DFT results

compound & symmetry & system & theory & maximum distance from Sr to its first-shell neighbors [Å] & out-of-plane strain normal to (001) [%] \\
\hline
ordered Ba$_{0.5}$Sr$_{0.5}$RuO$_{3}$ & Imm2, No. 44 & -0.8% biaxial strain parallel to (001) & DFT-PBE & 3.189 & 0.678 \\